* Zr at the Σ11 (113)[1-10] symmetric tilt grain boundary in fcc Rh, one solute atom per 0.84 nm²: DFT (r2SCAN) (remark: not checked against measurements) segregation energy to the free surface, referenced to a substitutional solute in bulk Rh, most favourable site on either fracture surface (negative favours segregation) -0.52 eV
* Si segregated to the coincidence interface between Rh(111) and Ti(0001), area per solute 1.00 nm², surface cell ratio 16:13, relative rotation 13.9°, residual Ti strain 1.6% / 1.6%: DFT (r2SCAN) (remark: not checked against measurements; an idealized interface, with no sites tried inside the Ti; a lower structure may exist; the conductor would break within itself first) solute segregation energy to the free Rh fracture surface relative to a substitutional site in bulk Rh (negative if bound) -0.60 eV
* Mg at the coincidence interface of Rh(111) with N-terminated TiN(111), one solute atom per 1.00 nm², matched at 16:13 surface cells, rotated by 13.9°, TiN strained by -0.4% and -0.4%: DFT (r2SCAN) (remark: not checked against measurements; an idealized interface, with no sites tried inside the TiN; the host has moments that may be an artifact) surface segregation energy, substitutional solute in bulk Rh to the TiN fracture surface, negative if bound -1.76 eV